First-principles data

Q: What does DFT (PBEsol) give for Cl/Cu(100) (single adatom) (remark: not checked against measurements)?
A: The E_ad, free-atom reference (negative for exothermic adsorption) is -3.765 eV.